Calculated properties

When Mn5O8 [C2/m] is calculated with r2SCAN+U, the bulk modulus is 157 GPa.
When FeMoO3 [R-3] is calculated with r2SCAN+U, the bulk modulus is 164 GPa.
When K4CdSbAs [R3m] is calculated with r2SCAN meta-GGA, the bulk modulus is 14 GPa.
We ran r2SCAN+rVV10 on arsenopyrite-type RhP2 [P21/c] and found that its bulk modulus is 186 GPa.
We ran r2SCAN meta-GGA on TcNi2B2 [C2/m] and found that its bulk modulus is 287 GPa.
We ran r2SCAN meta-GGA on BeB2O4 [I-4] and found that its bulk modulus is 227 GPa.
When LiScGaZr2N5 [P3m1] is calculated with r2SCAN meta-GGA, the bulk modulus is 154 GPa.
When Li2TlBi [R-3m] is calculated with r2SCAN+rVV10, the bulk modulus is 32 GPa.